Simulation summary

r²SCAN+rVV10 run on magnesium gallium telluride (MgGa2Te4) (space group #121) finished: electron effective mass = 0.14 m₀